Calculated properties

- trigonal Ba$_2$CoZnO$_2$S$_2$ (space group P3m1): r2SCAN average volume per atom 21 Å3/atom
- rhombohedral Zr$_2$Ti$_3$Cr (space group R$\bar{3}$m): PET-OMat-S (machine-learned potential) Voigt–Reuss–Hill shear modulus 19.76 GPa, Hill-averaged Young's modulus 55.60 GPa, elastic tensor component C$_{11}$ 130.7 GPa, elastic tensor component C$_{12}$ 67.89 GPa, elastic tensor component C$_{13}$ 89.98 GPa, elastic tensor component C$_{33}$ 149.9 GPa